Formula & System & Method & Remark & Initial-state ΔBE(In 1s) vs. the In mean in the defect-free film [eV] & In 1s binding energy shift in the initial-state approximation, relative to the same atom without the defect [eV] \\
\hline
low-density a-InGaZnO$_{4}$ (ρ = 5.24 g/cm³) & In atom (neighbours O at 2.09, 2.10, 2.15, 2.28, 2.34 and 2.40 Å; nearest metal Zn at 3.17 Å; 2.78 Å from the defect) at interstitial H (charge +1; as a hydroxyl; nearest metals Zn at 2.5 Å, Zn at 2.5 Å, In at 2.8 Å, In at 2.8 Å and Ga at 2.9 Å) & r2SCAN & not checked against measurements; a learned potential made the glass; includes a lasting rearrangement of the glass; without the cell's charged background, about 0.2 eV higher per unit of positive charge; with the core hole its sign may differ & 0.27 & 0.34 \\